First-principles data

GaP (F-43m) with O on 3.12% of the P sites (7.7×10²⁰ cm⁻³), periodic array of neutral dopants, at the undoped r2SCAN lattice, no spin-orbit coupling by LAK on r²SCAN geometries (remark: not checked against measurements) -> computed mean energy of the in-gap impurity band above the valence band maximum 1.58 eV, computed onset of the in-gap impurity band (VBM set to zero) 1.15 eV, computed high-energy edge of the impurity band in the forbidden gap, measured from the top of the valence band 1.69 eV, occupied fraction of the impurity-derived gap states 50 %, fraction of the in-gap impurity band localized on O 8 %, in-gap IB weight on the NN atoms of O 39 %